First-principles data

Q: What does HISS give for H at an interstitial site in amorphous In-Sn oxide (In:Sn = 5:1 at. ratio) (155-atom sample no. 1, Fermi level at the conduction band minimum, against ½H2) (remark: a learned potential made the glass; not checked against measurements)?
A: The site-minimum formation energy, charge +1 is -1.53 eV and the ΔE$_f$(q = -1) at the lowest-energy site, with q = -1 limited to the hydride is 0.70 eV.